When Ag14MgGe [Amm2, No. 38] is calculated with r²SCAN, the Bader volume averaged over Mg sites is 6.1 Å3, the Bader volume averaged over Ag sites is 18.0 Å3 and the Bader volume averaged over Ge sites is 20.1 Å3.
When Bi2CuSr [P4/nmm, No. 129] is calculated with r²SCAN+rVV10, the Bader volume averaged over Sr sites is 19.8 Å3, the Bader volume averaged over Cu sites is 16.9 Å3 and the Bader volume averaged over Bi sites is 36.8 Å3.
We ran r²SCAN+U+rVV10 on MnTlNaCl4 [P21/m, No. 11] and found that its Bader volume averaged over Na sites is 9.8 Å3, its Bader volume averaged over Tl sites is 31.5 Å3, its Bader volume averaged over Mn sites is 13.2 Å3 and its Bader volume averaged over Cl sites is 33.3 Å3.
When GaPd9Sb2 [P4/mmm, No. 123] is calculated with r²SCAN, the Bader volume averaged over Pd sites is 15.8 Å3, the Bader volume averaged over Ga sites is 12.4 Å3 and the Bader volume averaged over Sb sites is 16.9 Å3.
When Tl2MnIn2Cl6 [C2/m] is calculated with r²SCAN+U+rVV10, the Bader volume averaged over Tl sites is 32.3 Å3, the Bader volume averaged over Mn sites is 11.4 Å3, the Bader volume averaged over In sites is 29.2 Å3 and the Bader volume averaged over Cl sites is 30.4 Å3.
When InRa2O3Br [P4/nmm, No. 129] is calculated with r²SCAN, the Bader volume averaged over Ra sites is 27.6 Å3, the Bader volume averaged over In sites is 12.9 Å3, the Bader volume averaged over O sites is 15.4 Å3 and the Bader volume averaged over Br sites is 35.7 Å3.
When Y4C2Te [Cmcm] is calculated with r²SCAN, the Bader volume averaged over Y sites is 16.7 Å3, the Bader volume averaged over C sites is 22.3 Å3 and the Bader volume averaged over Te sites is 38.6 Å3.
When LaSrTlCl6 [P-31c, No. 163] is calculated with r²SCAN+rVV10, the Bader volume averaged over Tl sites is 33.4 Å3, the Bader volume averaged over Sr sites is 19.0 Å3, the Bader volume averaged over La sites is 20.9 Å3 and the Bader volume averaged over Cl sites is 37.3 Å3.